unsupported 6-cation-layer HfO2 (001) slab cleaved from the antipolar Pbca phase, indexed with a = 10.0 Å, b = 5.2 Å, c = 5.0 Å, clean slab, 2 Hf replaced by Gd in the middle layers, with 1 O vacancy, per 52 Å² cell; r2SCAN+rVV10 (remark: not checked against measurements; includes a rearrangement of a face); E_sol vs. Gd2O3 (bixbyite, consumed) and HfO2 (monoclinic, released) 0.412 eV per Gd; size of the change in the vacuum-level discontinuity caused by doping 1.14 eV